## Ca2Sn2TeSeO12 (space group C2)
DFT (PBEsol) results
energy of mixing from CaSnTeO6 and CaSnSeO6 in the P312 structure: 1.881 meV/atom